Simulation summary

Calculations on AgSeF6 (space group Fm-3m) with hybrid DFT (HSE06) yield a bulk elastic modulus of 30 GPa.
Calculations on Cd3Zn5S6Se2 (space group P3m1) with Stillinger-Weber (force field) yield a bulk elastic modulus of 78 GPa.
Calculations on TaNbPt2 (space group C2/m, no. 12) with hybrid DFT (HSE06) yield a bulk elastic modulus of 260 GPa.
With SevenNet-0 (machine-learned potential), we obtain for TiCo4Ga (space group F-43m) a bulk elastic modulus of 163 GPa.
With PET-OMAD-S+D3(BJ) (machine-learned potential), we obtain for GeGaAsS (space group P3m1, no. 156) a bulk elastic modulus of 42 GPa.
Calculations on YScAg2 (space group Fm-3m) with DFT-PBEsol yield a bulk elastic modulus of 83 GPa.
Calculations on BeCuF4 (space group P21/c, no. 14) with DFT-PBEsol yield a bulk elastic modulus of 80 GPa.
Calculations on NaCdSb (space group P4/nmm, no. 129) with DFT-PBEsol yield a bulk elastic modulus of 31 GPa.